BaCaCuF7 (space group P21/c) by DFT-r2SCAN → n(Ba 5p) per atom summed over filled states 5.9, occupied Ba 5p band centre relative to the VBM -8.59 eV, n(Cu 3d) per atom summed over filled states 8.7, occupied Cu 3d band centre relative to the VBM -3.25 eV, n(F 2p) per atom summed over filled states 5.7, occupied F 2p band centre relative to the VBM -1.78 eV